{"compound": "hexagonal AlN (aluminum nitride)", "space_group": "P6_3mc, no. 186", "system": "N PKA, wurtzite, PKA bonded to 4 Al, 192-atom supercell at 0 K, recoil direction [-0.79 -0.21 1 -0.34], 40° from the direction to a bonded neighbor, impact parameter 1.2 Å with the Al atom 1.5 Å ahead, single trajectory at a PKA energy of 29.7 eV", "method": "r²SCAN molecular dynamics", "number of surviving Al vacancies": 0.00, "number of surviving N vacancies": 1, "number of displaced atoms remaining (interstitial, off-site or antisite)": 2, "number of atoms relocated to another lattice site of their own species": 1, "final PKA distance d_final from its starting site [Å]": 2.8}
{"compound": "Al2O3 (aluminum oxide)", "system": "Al PKA, corundum, PKA CN = 6 (O), N = 190 atoms, T = 0 K, impulse ~3° off [0001] and 46° off a PKA→ligand vector, impact parameter b = 0.1 Å for the Al atom 2.6 Å ahead, one MD run with E_PKA = 46.9 eV", "method": "r²SCAN molecular dynamics", "number of surviving Al vacancies": 1, "number of surviving O vacancies": 0.00, "number of displaced atoms remaining (interstitial, off-site or antisite)": 2, "number of atoms relocated to another lattice site of their own species": 1, "final PKA distance d_final from its starting site [Å]": 2.0}